Simulation summary

C₅H₄ in #11, scheme: MBD, parts: chains by HSE06+TS (on r2SCAN+rVV10's structures) -> interchain binding energy (HSE06+TS) 484 meV/Å
Si₂Te₃ in #178, scheme: MBD, parts: chains by HSE06+TS -> interchain binding energy (HSE06+TS) 165 meV/Å